Simulation summary

Within HSE06 on r²SCAN geometries, Bi on Ge's site at the 30° Shockley partial in Ge [Fd-3m] (Burgers vector 1/6⟨112⟩, line along ⟨110⟩, glide plane (111), core structure: glide set, with its core atoms paired along the line, one defect per 16.1 Å of line) (remark: the same calculation in r2SCAN missed its lab check in Si; an electronic state is unsure) is found to have a binding energy to the dislocation (positive = attractive) at a Fermi level 0.11 eV above the VBM of 0.26 eV and a binding energy to the dislocation (positive = attractive) at a Fermi level 0.61 eV above the VBM of 0.39 eV.
Ti substituting for Si at the 90° Si-core basal Shockley partial in silicon carbide [P63mc, No. 186] (4H polytype, Burgers vector 1/3⟨1-100⟩, line along ⟨11-20⟩, glide plane (0001), core structure: glide set, with the single-period reconstruction, one defect per 12.3 Å of line) was studied in HSE06 on r²SCAN geometries (remark: the same calculation in r2SCAN missed its lab check in Si), where its binding energy to the dislocation (positive = attractive) at a Fermi level 0.76 eV above the VBM equals 1.35 eV and its binding energy to the dislocation (positive = attractive) at a Fermi level 2.61 eV above the VBM equals 0.71 eV.